Computed values

| compound | symmetry | system | functional | remark | result |
|---|---|---|---|---|---|
| amorphous Ga<sub>2</sub>O<sub>3</sub> (a-Ga<sub>2</sub>O<sub>3</sub>) | - | O atom (bonded to 4 Ga; 3.59 Å from the defect) at interstitial H (charge -1; as H on metal; nearest metals Ga at 1.6 Å, Ga at 2.5 Å, Ga at 2.6 Å, Ga at 2.8 Å and Ga at 3.7 Å) | r2SCAN meta-GGA | not checked against measurements; a learned potential made the glass; usually not the lowest form at this charge; includes a lasting rearrangement of the glass; without the cell's charged background, about 0.2 eV higher per unit of positive charge; with the core hole its sign may differ | initial-state O 1s core-level shift (CLS) from the mean O binding energy in the defect-free film -0.34 eV; defect-induced initial-state shift in the O 1s binding energy of the same atom -0.21 eV |
| low-density non-crystalline InGaZnO<sub>4</sub> (mass density 4.75 g/cm³) | - | Zn atom (bonded to 4 O; 3.94 Å from the defect) at interstitial H (charge -1; as a hydroxyl; nearest metals Ga at 2.4 Å, Zn at 2.6 Å, In at 2.6 Å, Ga at 3.0 Å and Ga at 3.1 Å) | HSE06 on r2SCAN geometries | such values missed their lab check; a learned potential made the glass; metals trap two of the electrons, and in HSE06 such forms are almost never as stable as charge +1; includes a lasting rearrangement of the glass | QCC C_Q for Zn-67 23.5 MHz |
| silicon (Si) | Fd-3m | shear plane (001), shear direction [110], remaining stresses zero | DFT (PBEsol) | not checked against measurements | engineering shear strain at peak shear stress 24.5 % |
| reaction Ir(MeCp)(chd)* → Ir(chd)* + (MeCp)* on Ir(111) precovered with 1.2 (MeCp) per nm² | - | 1.61 nm² cell, chd: 1,3-cyclohexadiene | harmonic transition-state theory on optB88-vdW//rev-vdW-DF2 | the same calculation in rev-vdW-DF2 missed its lab check on clean surfaces' barriers; the path may rise further; only an estimate, as no saddle converged; may be too fast, as any rise to the separated fragments isn't counted | base-10 logarithm of the forward reaction rate constant in s⁻¹ at 200 °C -0.3; base-10 logarithm of the forward reaction rate constant in s⁻¹ at 300 °C 1.6; base-10 logarithm of the forward reaction rate constant in s⁻¹ at 400 °C 3.0 |
| (10-14) twin boundary in corundum Al2O3 | - | - | DFT (PBEsol) | not checked against measurements | grain boundary energy 1.783 J/m^2 |
| a-Ga-Zn-O (cation ratio Ga:Zn = 5:1) | - | Ga atom (bonded to 5 O at 1.89 to 1.97 Å) (the higher in coupling of 2 such), defect-free, melt-quenched sample 1 | r2SCAN meta-GGA | such values missed their lab check; a learned potential made the glass | NQCC C_Q for Ga-71 13.6 MHz; EFG asymmetry parameter η 0.56 |
| 6-atom Ta cluster on TiN(111) terminated by a complete O layer at the positions of the next N layer | - | most stable horizontal arrangement | r2SCAN+rVV10 | an idealized termination | minimum intra-cluster Ta-Ta bond length 2.46 Å; distance to the nearest surface O atom 1.96 Å; net Bader charge of the cluster 3.17 e; net spin magnetisation of the cluster by Hirshfeld partitioning 0.5 μ_B; cluster–support adhesion energy, E<sub>adh</sub> (gas-phase cluster fixed in the adsorbed geometry as reference, positive for binding) 12.32 eV |
| a C dangling bond (backed by three Si) near the interface of SiO2 on the polar faces of 4H-SiC (model 4) | - | 0.9 Å into the 4H-SiC from interface 2, the C face, (000-1), of 4H-SiC against SiO2 | TASK | one site in one model; shallow levels aren't counted | favoured charge state with the Fermi energy at the 4H-SiC VBM 0.00 e; most stable charge state when E<sub>F</sub> lies at the CBM of 4H-SiC -1 e |